compound & space group & case & theory & remark & result \\
\hline
orthorhombic Ge$_{2}$Te & Cmcm, no. 63 & - & rVV10 & - & mean surface energy of the equilibrium morphology 0.42 J m-2; surface area fraction of the dominant form on the equilibrium crystal shape 47 %; Wulff shape flatness 1.98; crystal elongation from the Wulff construction 1.12; particle sphericity from the Wulff construction 0.85; ΔE$_{f}$ (5 nm particle) 0.117 eV atom⁻¹ \\
tetragonal HgLi$_{2}$SiSe$_{4}$ & I$\bar{4}$2m, no. 121 & face: (0 0 1) & DFT-r2SCAN & with most of the surface rearranged & mean surface energy of the equilibrium morphology 0.36 J m-2; surface area fraction of the dominant form on the equilibrium crystal shape 55 %; Wulff shape flatness 1.07; crystal elongation from the Wulff construction 1; particle sphericity from the Wulff construction 0.94; ΔE$_{f}$ (5 nm particle) -0.770 eV atom⁻¹ \\
orthorhombic Ga$_{3}$ZnON$_{3}$ & Pmn2$_{1}$, no. 31 & - & DFT-r2SCAN & - & mean surface energy of the equilibrium morphology 1.90 J m-2; Wulff shape flatness 1; ΔE$_{f}$ (5 nm particle) -0.719 eV atom⁻¹ \\
CuZn2InSe4 & I-42m & - & DFT-r2SCAN & - & mean surface energy of the equilibrium morphology 0.44 J m-2; surface area fraction of the dominant form on the equilibrium crystal shape 57 %; Wulff shape flatness 1; crystal elongation from the Wulff construction 1.05; particle sphericity from the Wulff construction 0.921; ΔE$_{f}$ (5 nm particle) -0.615 eV atom⁻¹ \\